First-principles data

Compound & Symmetry & Theory & Remark & ΔH$_{mix}$ relative to GeBiTe$_{3}$ (P$\bar{3}$1m) and GeBiSe$_{3}$ (P$\bar{3}$1m) [meV/atom] \\
\hline
GeBiTe$_{2}$Se & C2, no. 5 & Hartree-Fock+SOC & doubtful: it includes the strain energy of another functional's geometry & 4.356 \\
Ge$_{2}$Bi$_{2}$Te$_{3}$Se$_{3}$ & Cm, no. 8 & HSE06+D3(BJ) & doubtful: it includes the strain energy of another functional's geometry & 9.788 \\